Computed values

* gaseous Ru(CO)3⁺, doublet, cation of: tricarbonylruthenium: ωB97X-D3(BJ) zero-point energy 0.678 eV, lowest harmonic wavenumber 76 cm-1, highest harmonic wavenumber 2314 cm-1
* gaseous ZnH(OMe)⁺, doublet, cation of: hydrido(methoxo)zinc: ωB97X-D3(BJ) zero-point energy 1.211 eV, lowest harmonic wavenumber 97 cm-1, highest harmonic wavenumber 3172 cm-1
* gaseous SbH2(SiMe3), name: dihydrido(trimethylsilyl)antimony: ωB97X-D3(BJ) zero-point energy 3.425 eV
* gaseous Si(OSiH3)⁺, singlet, cation of: (siloxo)silicon: ωB97X-D3(BJ) zero-point energy 0.827 eV, lowest harmonic wavenumber 136 cm-1, highest harmonic wavenumber 2350 cm-1
* gaseous BMe2Br⁻, doublet, anion of: bromodimethylborane: ωB97X-D3(BJ) (remark: the ion is at best metastable) zero-point energy 2.078 eV
* gaseous SnMe3(dmae)⁻, doublet, anion of: (2-dimethylaminoethoxo)trimethyltin: ωB97X-D3(BJ) (remark: the ion is at best metastable) zero-point energy 6.760 eV
* gaseous Fe(C2H4)(CO)4, name: tetracarbonyl(ethylene)iron: ωB97X-D3(BJ) zero-point energy 2.440 eV
* gaseous MgClI, name: chloroiodomagnesium: ωB97X-D3(BJ) zero-point energy 0.062 eV
* gaseous Nb(NtBu)(NEt2)3⁻, doublet, anion of: (tert-butylimido)tris(diethylamido)niobium (TBTDEN): ωB97X-D3(BJ) zero-point energy 14.749 eV
* gaseous Si(OH)3(OMe)⁺, doublet, cation of: trihydroxy(methoxy)silane: ωB97X-D3(BJ) zero-point energy 2.254 eV
* gaseous PdMe2⁻, doublet, anion of: dimethylpalladium: ωB97X-D3(BJ) zero-point energy 1.829 eV
* gaseous CoH(CO)3⁻, doublet, anion of: tricarbonylhydridocobalt: ωB97X-D3(BJ) zero-point energy 0.830 eV, lowest harmonic wavenumber 67 cm-1, highest harmonic wavenumber 2069 cm-1
* gaseous ZnH(SMe)⁺, doublet, cation of: hydrido(methanethiolato)zinc: ωB97X-D3(BJ) zero-point energy 1.205 eV, lowest harmonic wavenumber 50 cm-1, highest harmonic wavenumber 3199 cm-1
* gaseous Si(nBu)Cl3⁻, doublet, anion of: butyltrichlorosilane: ωB97X-D3(BJ) zero-point energy 3.467 eV
* gaseous As(vinyl)2, name: divinylarsenic: ωB97X-D3(BJ) zero-point energy 2.301 eV
* gaseous SnH2(CF3)⁻, singlet, anion of: dihydrido(trifluoromethyl)tin: ωB97X-D3(BJ) zero-point energy 0.665 eV, lowest harmonic wavenumber 98 cm-1, highest harmonic wavenumber 1663 cm-1
* gaseous RuF(CO)4⁻, singlet, anion of: tetracarbonylfluororuthenium: ωB97X-D3(BJ) zero-point energy 0.930 eV
* gaseous Ni(CO)3(SMe2), name: tricarbonyl(dimethyl sulfide)nickel: ωB97X-D3(BJ) zero-point energy 2.779 eV
* gaseous Zn(OAc)2⁻, doublet, anion of: bis(acetato)zinc: ωB97X-D3(BJ) zero-point energy 2.749 eV
* gaseous CF, name: carbon monofluoride: ωB97X-D3(BJ) zero-point energy 0.083 eV, harmonic wavenumber 1331 cm-1
* gaseous Mo(PhEt)(CO)3, name: tricarbonyl(ethylbenzene)molybdenum: ωB97X-D3(BJ) zero-point energy 5.054 eV
* gaseous BMe(OiPr)⁻, singlet, anion of: isopropoxo(methyl)boron: ωB97X-D3(BJ) zero-point energy 3.706 eV
* gaseous SiMe2Et⁺, singlet, cation of: ethyldimethylsilicon: ωB97X-D3(BJ) zero-point energy 3.782 eV
* gaseous Ir(EtCp)2⁺, singlet, cation of: bis(ethylcyclopentadienyl)iridium: ωB97X-D3(BJ) zero-point energy 7.804 eV
* gaseous iPrCpH, name: 1-isopropylcyclopentadiene: ωB97X-D3(BJ) zero-point energy 4.872 eV
* gaseous Mo(NMe2)4⁻, doublet, anion of: tetrakis(dimethylamido)molybdenum: ωB97X-D3(BJ) (remark: the ion is at best metastable) zero-point energy 8.810 eV
* gaseous SiH3(OiPr), name: isopropoxysilane: ωB97X-D3(BJ) zero-point energy 3.390 eV
* gaseous MgCl(OtBu), name: (tert-butoxo)chloromagnesium: ωB97X-D3(BJ) zero-point energy 3.466 eV
* gaseous BH(OiPr)⁻, singlet, anion of: hydrido(isopropoxo)boron: ωB97X-D3(BJ) zero-point energy 2.932 eV
* gaseous TiF2(NH2)⁺, singlet, cation of: amidodifluorotitanium: ωB97X-D3(BJ) zero-point energy 0.828 eV, lowest harmonic wavenumber 73 cm-1, highest harmonic wavenumber 3569 cm-1
* gaseous OsF2, name: osmium difluoride: ωB97X-D3(BJ) zero-point energy 0.101 eV
* gaseous Si(SiH3)Cl3⁺, doublet, cation of: trichloro(silyl)silane: ωB97X-D3(BJ) zero-point energy 0.820 eV, lowest harmonic wavenumber 71 cm-1, highest harmonic wavenumber 2333 cm-1